1. HfTi3P2 (I4mm), (100) surface, 5.4 Å film: r²SCAN+SOC E_vac − EF 3.73 eV
2. Sc₂PTe₂ (R-3m, No. 166), free-standing 2D crystal, 2 monolayers: r²SCAN+SOC E_vac − EF 5.64 eV